Simulation summary

Within r2SCAN, HfO2: monoclinic HfO2 with 1 C and 1 F added, and 3 O removed, in charge state −1, structure f1aa3d is found to have a ΔE vs. initial structure of -0.89 eV.